## Sn₂ZrSe₆, freestanding sheet
WC results
remark: doubtful: it includes the strain energy of another functional's geometry
energy of formation: -0.6 eV/atom

## Pb3ZrHfSnO9 (space group Pm)
GGA-PBEsol results
energy of formation: -2.2 eV/atom

## B2 KCl (space group Pm-3m)
GGA-PBE results
energy of formation: -1.9 eV/atom
lab value: KCl (sylvite, Fm-3m): formation enthalpy -435.9 kJ/mol (298 K)

## Sn₂GeSe₆ (space group C2/m, No. 12)
PBE+D3 results
remark: doubtful: it includes the strain energy of another functional's geometry
energy of formation: -0.3 eV/atom

## ordered WGe₀.₅Si₁.₅ (space group Imma, No. 74)
MACE-MPA-0 (machine-learned potential) results
energy of formation: -0.2 eV/atom

## Cd3ZnSe2Te2 (space group Cmm2)
GGA-PBE results
energy of formation: -0.5 eV/atom

## GaAlCdS₄ (space group I-4, No. 82)
LAK results
remark: doubtful: it includes the strain energy of another functional's geometry
energy of formation: -1.1 eV/atom

## Cu₅Pt₃Co₄ (space group Pmm2, No. 25)
PET-OMat-S (machine-learned potential) results
energy of formation: 0.0 eV/atom

## NbZr₂C₂N (space group P-3m1, No. 164)
AM05 results
remark: doubtful: it includes the strain energy of another functional's geometry
energy of formation: -1.3 eV/atom

## Al₂Cl₃F₃ (space group Fmmm, No. 69)
SevenNet-l3i5 (machine-learned potential) results
energy of formation: -2.3 eV/atom

## ordered CoGe₀.₂₅Si₀.₇₅ (space group Pm, No. 6)
r²SCAN results
remark: doubtful: it includes the strain energy of another functional's geometry
energy of formation: -0.3 eV/atom

## Sn₂Cd₂PbS₅ (space group I4/mmm, No. 139)
r2SCAN+rVV10 results
energy of formation: -0.6 eV/atom

## ordered Mg₀.₈Zn₀.₂O (space group C2/m, No. 12)
PBE+D3 results
remark: doubtful: it includes the strain energy of another functional's geometry
energy of formation: -2.6 eV/atom

## SrCaHf2O6 (space group I-42m)
MACE-MPA-0 (machine-learned potential) results
energy of formation: -3.5 eV/atom

## ZrHfN (space group Pmn2₁, No. 31)
r2SCAN+SOC results
remark: doubtful: it includes the strain energy of another functional's geometry
energy of formation: -1.4 eV/atom

## rock salt cesium chloride (space group Fm-3m, No. 225)
GGA-PBEsol results
energy of formation: -2.0 eV/atom
lab value: CsCl (Pm-3m): formation enthalpy -2.305 eV/atom (from solid metal and gaseous halogen)